DFT results

* YInSi2O7 (C2): HSE theoretical electronic band gap 5.50 eV
* rhombohedral InGa₃Al₂N₆ (R3), V_N (q = 0) center (site 1 of 4), 24-atom cell, chemical potentials of the pure elements: GGA-PBEsol defect formation enthalpy ΔH_f 4.21 eV
* orthorhombic Ti₂ZrNbGe₂Si₆ (C222): GGA-PBEsol crystal density 5.492 g/cm³, mean NN distance 2.581 angstrom, a-axis lattice constant 4.898 angstrom, unit cell dimension b 8.697 angstrom, lattice constant c 8.426 angstrom, average distance from Nb to its 10 nearest neighbors 2.713 angstrom
* trigonal Sn₂SSeTe₂ (P3m1), Bi_Te center (site 1 of 2), 1-in-8 replacement: optB88-vdW (remark: doubtful: it includes the strain energy of another functional's geometry) substitution energy -0.13 eV
* Mn5Si3-type Ta₅Si₃: GGA-PBE DOS within ~0.4 eV of E_F 0.622 states/eV per atom
* WHfS2Te2 (P-6m2), neutral Hf vacancy, 24-atom cell, from the pure elements: rev-vdW-DF2 defect formation enthalpy ΔH_f 5.96 eV
* Ga2AsSb (P3m1), S substituting for As, 25% S: r²SCAN a-axis lattice constant 4.199 angstrom, lattice constant c 6.798 angstrom, average of the 4 shortest interatomic distances from the doping site 2.524 angstrom, change in cell volume per atom 0.568 %
* rhombohedral PbMgSeTe (R3m): r²SCAN theoretical widest DOS gap near the Fermi level E_F 0.870 eV, theoretical energy of the lowest unoccupied state relative to the highest occupied state 0.870 eV